K3Au2Br5 (No. 139) was studied in DFT-r2SCAN (remark: doubtful: the gap is so narrow that the bands may be inverted), where its m_e* equals 0.32 m_e.
C7H8S (No. 4) was studied in N12, where its m_e* equals 1.61 m_e.
AlB2N2P (No. 156) was studied in BLYP (remark: doubtful), where its m_e* equals 0.44 m_e.
ordered Sr0.75Ca0.25O3 (No. 5) (under +1.8% shear between [010] and [001]) was studied in DFT-PBEsol, where its m_e* equals 1.39 m_e.
Within DFT-PBEsol, K4Li2AlGaP4 (I222) (+0.75% biaxial strain in the (001) plane) is found to have a m_e* of 0.66 m_e.
LiCN (Pnma) (+3.6% shear strain between [001] and [010]) was studied in DFT-r2SCAN, where its m_e* equals 1.08 m_e.
ZnP2 (zinc diphosphide) (No. 33) was studied in HLE17, where its m_e* equals 0.59 m_e.
Within LAK, Ti3S5Te (No. 157) (in the unit cell of Hf3S5Te) (remark: doubtful) is found to have a m_e* of 1.35 m_e.
Ag2AlGaGeO6 (No. 5) was studied in DFT-r2SCAN, where its m_e* equals 0.45 m_e.
Within DFT (LDA), Cu2ZnSiSSe3 (Cm) is found to have a m_e* of 0.09 m_e.
Within DFT-PBEsol, high-pressure clinoenstatite (MgSiO3) (C2/c) (+1% biaxial strain in the (100) plane) is found to have a m_e* of 0.40 m_e.
Within DFT-PBEsol, Cd2CrAl3O8 (No. 166) is found to have a m_e* of 0.32 m_e.
BaHfSe3 (No. 140) was studied in MS-PBEl, where its m_e* equals 0.31 m_e.
ScInGaAlAs4 (No. 6) was studied in GLLB-SC, where its m_e* equals 0.10 m_e.
Within MVS, Rb2Cd2SbBi (No. 99) is found to have a m_e* of 0.20 m_e.
Cu2TiCl6 (No. 146) was studied in r2SCAN+D3(BJ) (remark: doubtful), where its m_e* equals 3.76 m_e.
Within DFT-r2SCAN, ordered CaI1.5Br0.5 (No. 164) (remark: doubtful: two programs disagree under PBEsol) is found to have a m_e* of 0.41 m_e.
ordered BiSe1.75S0.25 (No. 8) was studied in optB88-vdW (remark: doubtful: the differences between the cells may be largely numerical noise or rounding), where its m_e* equals 0.21 m_e.
RbNa2Tl3I6 (No. 12) was studied in MS2, where its m_e* equals 0.45 m_e.
Ga2Te5 (digallium pentatelluride) (No. 87) (under +3.38% shear between [001] and [100]) was studied in AM05 (remark: doubtful), where its m_e* equals 0.16 m_e.
Within DFT-r2SCAN, Na2SiMoN4 (I-4) (on the lattice of Na2GeMoN4) is found to have a m_e* of 1.63 m_e.
Within HSE06+D3(BJ), C11H7N (No. 4) ((001) in-plane biaxial strain of +1.5%) is found to have a m_e* of 2.97 m_e.
CaMg3Ge8O20 (Pm) was studied in SG4, where its m_e* equals 0.31 m_e.
C2H12N12O4 (No. 15) (at 3 GPa) was studied in DFT (LDA), where its m_e* equals 8.16 m_e.
Within DFT-HSE06, ordered Sn0.75Si0.25O2 (No. 121) (in the unit cell of Zr3SiO8) is found to have a m_e* of 0.22 m_e.
GeClI (No. 62) was studied in GLLB-SC, where its m_e* equals 0.46 m_e.
CaB2O3F2 (No. 157) (in the unit cell of SrB2O3F2) was studied in EV93 (remark: doubtful), where its m_e* equals 4.04 m_e.
Within DFT-r2SCAN, anti-Ruddlesden–Popper Ca4As2O (I4/mmm) (+1.5% biaxial strain in the (100) plane, other dimensions held) is found to have a m_e* of 0.31 m_e.
Within rVV10, Si4H8N2S2 (No. 15) is found to have a m_e* of 1.08 m_e.
LiLuNiGe (No. 216) was studied in HSEsol, where its m_e* equals 0.43 m_e.
Within DFT-r2SCAN, PbSnMgSe3 (No. 11) is found to have a m_e* of 0.29 m_e.
ZrMoWO8 (No. 8) (under uniaxial strain of -1.5% in the [010] direction) was studied in DFT-PBEsol, where its m_e* equals 0.85 m_e.